DFT results

Formula & Space group & Functional & Remark & Alloy formation enthalpy from the I4/mmm parent compounds NiSn$_4$ and NiPb$_4$ [meV per atom] \\
\hline
NiSn3Pb & C2221 & PET-OMat-S (machine-learned potential) & doubtful: the cell and its end members may not have kept one structure & 4.771 \\